Computed values

r2SCAN+rVV10 gives IrSCl (space group P3m1) a hole mass (in the ab plane) of 1.2 m_e and a hole mass (along c) of 1.7 m_e.

r²SCAN gives GeRuSe (space group No. 31) a nearest neighbours (Ge–Ru) of 2.42 Å and a nearest neighbours (Ru–Se) of 2.43 Å.

r²SCAN predicts that Sc3Hf2Sb3 (space group No. 193) has a mean Bader basin volume (Sc) of 14.5 Å³, a mean Bader basin volume (Hf) of 17.3 Å³ and a mean Bader basin volume (Sb) of 33.8 Å³.

r2SCAN+rVV10 predicts that PbTm2Se4 (space group No. 62) has a hole mass (along c) of 0.63 m_e, a hole mass (along a) of 1.1 m_e and a hole mass (along b) of 2.1 m_e.

r²SCAN gives Pt3In2Si (space group No. 63) an electrons per atom (filled shells, Pt 5d) of 9.0, a band centre from the Fermi level (filled shells, Pt 5d) of -3.91 eV, an electrons per atom (filled shells, In 5s) of 1.2, a band centre from the Fermi level (filled shells, In 5s) of -5.95 eV, an electrons per atom (filled shells, In 5p) of 1.9 and a band centre from the Fermi level (filled shells, In 5p) of -4.04 eV.

r2SCAN+rVV10 predicts that PbAuCl3 (space group No. 14) has a nearest neighbours (Au–Cl) of 2.30 Å and a nearest neighbours (Pb–Cl) of 2.79 Å.

r2SCAN with spin–orbit coupling predicts that Ra3In2UO9 (space group No. 164) has a r2SCAN gap with the coupling of 1.47 eV.

r²SCAN gives La2AuSn8 (space group No. 123) a width of hyperbolic range of 0.00 eV and a mean interband ε2 from 800 to 2500 nm of 70.

r2SCAN+rVV10 gives Y4AuTeSe2 (space group No. 10) a plasma frequency of 2.98 eV, a rms Fermi velocity of 4.18 ×10⁵ m/s, a resistivity times mean free path of 25.0 ×10⁻¹⁶ Ω m², a lowest plasma frequency of 2.46 eV, a highest plasma frequency of 3.25 eV and a resistivity times mean free path along best axis of 21.2 ×10⁻¹⁶ Ω m².

r²SCAN predicts that Ca3NiIn3Si2 (space group No. 189) has a permittivity at 633 nm (ε1) of 2.3 and a permittivity at 633 nm (ε2) of 27.

r²SCAN gives La2Ru12P7 (space group P-6) an electrons per atom (filled shells, P 3p) of 3.3 and a band centre from the Fermi level (filled shells, P 3p) of -5.14 eV.

r²SCAN gives Ta4VRu3 (space group No. 123) an electrons per atom (filled shells, Ta 5d) of 3.8, a band centre from the Fermi level (filled shells, Ta 5d) of -3.29 eV, an electrons per atom (filled shells, V 3d) of 4.1, a band centre from the Fermi level (filled shells, V 3d) of -1.60 eV, an electrons per atom (filled shells, Ru 4d) of 7.3 and a band centre from the Fermi level (filled shells, Ru 4d) of -3.74 eV.

r2SCAN+U gives TlBaPuCl6 (space group No. 9) an electrons per atom (filled shells, Tl 6s) of 2.0, a band centre from the valence band top (filled shells, Tl 6s) of -3.50 eV, an electrons per atom (filled shells, Tl 6p) of 0.7, an electrons per atom (filled shells, Ba 5p) of 6.0, a band centre from the valence band top (filled shells, Ba 5p) of -12.43 eV and an electrons per atom (filled shells, Pu 6d) of 1.8.

r²SCAN predicts that ScZnAl2 (space group No. 123) has a colour CIELAB (L*) of 81, a colour CIELAB (a*) of -3, a colour CIELAB (b*) of 0.00 and a colour CIELAB (C*) of 3.

r2SCAN+U predicts that CoP2O6 (cobalt(II) metaphosphate) (space group No. 15) has an elastic constant (C44) of 53.6 GPa, an elastic constant (C55) of 52.3 GPa, an elastic constant (C66) of 48.0 GPa, an elastic constant (C15) of 5.6 GPa, an elastic constant (C25) of -4.9 GPa and an elastic constant (C35) of -26.4 GPa.

r2SCAN+U predicts that K2NaNpCl6 (space group No. 14) has a mean Bader charge (K) of 0.88 e, a mean Bader charge (Na) of 0.89 e, a mean Bader charge (Np) of 2.10 e and a mean Bader charge (Cl) of -0.79 e.

r2SCAN+U gives Li4NiSbO6 (space group No. 5) a net moment of 0.00 μB per atom.

r²SCAN predicts that Ca2Ni5Zn5 (space group No. 47) has a states at the Fermi level of 0.45 per eV per atom.

r2SCAN with spin–orbit coupling gives LaYCl6 (space group No. 148) a valence spin splitting of 0.00 meV, a valence spin splitting coefficient α of 0.00 eV Å, a conduction spin splitting of 0.00 meV and a conduction spin splitting coefficient α of 0.00 eV Å.

r²SCAN gives ScMg4In5 (space group P4/mmm) a states at the Fermi level of 0.39 per eV per atom.

r2SCAN+rVV10 predicts that NaLaCl4 (space group No. 15) has a quadrupole coupling size (La) of 24.1 MHz and a highest NQR line (La) of 5.15 MHz.

r²SCAN predicts that CaMg9Pd3 (space group C2/m) has a volume of 20.3 Å³ per atom.

r²SCAN gives Sc4RuCu2Al (space group No. 166) a bulk modulus of 102 GPa.

r²SCAN predicts that Cu3Ga (space group No. 194) has a nearest neighbours (Cu–Cu) of 2.56 Å and a nearest neighbours (Cu–Ga) of 2.58 Å.

r²SCAN predicts that CaRuF5 (space group No. 15) has a mean spins with what they induce (Ru) of 1 μB.

r2SCAN+rVV10 gives RbNiUSe3 (space group No. 63) a mean Bader basin volume (Rb) of 27.1 Å³, a mean Bader basin volume (Ni) of 14.3 Å³, a mean Bader basin volume (U) of 20.1 Å³ and a mean Bader basin volume (Se) of 32.7 Å³.

r2SCAN+rVV10 predicts that Na3PTe4 (space group No. 217) has an energy of formation of -0.61 eV per atom.

r²SCAN gives Au2AgSn (space group Pmmn) a plasma frequency of 5.97 eV, a rms Fermi velocity of 9.99 ×10⁵ m/s, a resistivity times mean free path of 14.6 ×10⁻¹⁶ Ω m², a lowest plasma frequency of 5.54 eV, a highest plasma frequency of 6.29 eV and a resistivity times mean free path along best axis of 13.8 ×10⁻¹⁶ Ω m².

r2SCAN+rVV10 predicts that CaBi5 (space group No. 65) has an interband ε2 (0.5 eV) of 133, an interband ε2 (0.75 eV) of 101, an interband ε2 (1 eV) of 68, an interband ε2 (1.25 eV) of 45, an interband ε2 (1.5 eV) of 34 and an interband ε2 (2 eV) of 28.

r²SCAN gives CaNi4Ga6 (space group No. 187) a bulk modulus of 118 GPa.

r2SCAN+rVV10 shifted to the HSE06 gap gives CsCdBrCl2 (space group No. 123) an onset of direct absorption at 1 per μm of 3.29 eV, a computed onset above band gap of 0.69 eV, an onset of direct absorption at 10 per μm of 5.44 eV, a direct absorption at 589 nm of 0.00 per μm and an efficiency of an ideal solar cell 0.5 μm thick by direct absorption of 1.7 %.

r2SCAN+rVV10 predicts that Li2C6H4O8S2·2H2O (space group No. 2) has a field gradient Vzz (Li) of 0.047 ×10²¹ V/m², a field gradient's asymmetry (Li) of 0.53, a quadrupole coupling size (Li) of 0.045 MHz, a highest NQR line (Li) of 0.024 MHz, a field gradient Vzz (S) of 1.57 ×10²¹ V/m² and a field gradient's asymmetry (S) of 0.73.